crystal  functional  remark  result
one P atom on free-standing monolayer 1H-MoS2 with two S vacancies, one in each face and as close as they can be  rev-vdW-DF2 on r2SCAN+rVV10 geometries  r2SCAN+rVV10 missed the one such barrier measured; bonds of the sheet break open; partly strain, at r2SCAN+rVV10's lattice constant  transition-state energy for permeation relative to the free atom -2.50 eV; energy at the transition state for passing through, with respect to adsorption on the pristine sheet -1.56 eV
one N atom on free-standing monolayer h-BN with a single B vacancy whose 3 rim atoms are replaced by O  HSE06-D3(BJ) on r2SCAN+rVV10 geometries  r2SCAN+rVV10 missed the one such barrier measured; the highest hop lies on one face, not in the crossing; the top is a crossing of two spin states, not a saddle; changing places with one of the sheet's atoms may be far easier; partly strain, at r2SCAN+rVV10's lattice constant  transition-state energy for permeation relative to the free atom 1.01 eV; energy at the through-sheet transition state with respect to half a N2 molecule 5.89 eV; energy at the transition state for passing through, with respect to adsorption on the pristine sheet 1.22 eV
one Re atom on free-standing pristine monolayer 1T-PtS2  r2SCAN+rVV10  this method missed its lab check; may not be converged  transition-state energy for penetration relative to the free atom -3.20 eV
one Br atom on a free-standing hexagonal BN monolayer with one N atom and its three nearest neighbours removed and each of the 6 pore-edge atoms saturated by one H  r2SCAN+rVV10  not checked against measurements; roughly relaxed, and needn't be a minimum or a saddle  energy with respect to the isolated atom, constrained at the neck of the widest channel 1.33 eV